compound, system, theory, remark, result
elementary step Ir(CH2CHCHCH2)* + O* → Ir(CH2CHCHCH)* + OH* on Ir(100), -, harmonic transition-state theory on RPBE//rev-vdW-DF2, -, "log10 of the forward rate constant in s⁻¹ (200 °C, per site at unit coverages) 2.9; log10 of the forward rate constant in s⁻¹ (300 °C, per site at unit coverages) 4.7; log10 of the forward rate constant in s⁻¹ (400 °C, per site at unit coverages) 5.9; log10 of the backward rate constant in s⁻¹ (300 °C, per site at unit coverages) 4.1"
reaction Ru(Me-amd)2(CO)2* → Ru(CH3NC(CH3)NCH2)(Me-amd)(CO)2* + H* on Ru(0001) precovered with 7.5 O per nm², "1.59 nm² cell, Me-amd: N,N'-dimethylacetamidinate", harmonic transition-state theory on rev-vdW-DF2, "this method missed its lab check on clean surfaces' barriers; may be too fast, as any rise to the separated fragments isn't counted", "log10 of the forward rate constant in s⁻¹ (200 °C) 9.2; log10 of the forward rate constant in s⁻¹ (300 °C) 9.9; log10 of the forward rate constant in s⁻¹ (400 °C) 10.3; log10 of the reaction probability per collision from the gas (300 °C, if the layer doesn't block it) 0.0"
RhCl(CO)2* → Rh(CO)2* + Cl* on Rh(100), -, harmonic transition-state theory on rev-vdW-DF2, this method missed its lab check on barriers; it probably has a faster way to split, "log10 of the forward rate constant in s⁻¹ (200 °C) 11.5; log10 of the forward rate constant in s⁻¹ (300 °C) 11.6; log10 of the forward rate constant in s⁻¹ (400 °C) 11.7; log10 of the backward rate constant in s⁻¹ (300 °C, per site at unit coverages) 7.4; log10 of the reaction probability per collision from the gas (300 °C) 0.0"
reaction Mo(CH2CHCH2)Cp(CO)2* → Mo(CH2CHCH2)(CO)2* + (Cp)* on Mo(321) precovered with 6.6 CO per nm², 1.67 nm² cell, harmonic transition-state theory on rev-vdW-DF2, "this method missed its lab check on clean surfaces' barriers; an adsorbate's ring lies on the surface, and has nearly left its metal; the barrier may be far too high, as the path may not begin at the reactant's lowest pose; the path may rise further; only an estimate, as no saddle converged; may be too fast, as any rise to the separated fragments isn't counted", log10 of the forward rate constant in s⁻¹ (200 °C) -19.1; log10 of the forward rate constant in s⁻¹ (300 °C) -13.2; log10 of the forward rate constant in s⁻¹ (400 °C) -9.1